DFT results

| crystal | space group | theory | formation energy referenced to the Imm2 phases of InAl2P2As and InGa2P2As [meV/atom] |
|---|---|---|---|
| AlAsGaInP2 | C2 | r2SCANh | 1.787 |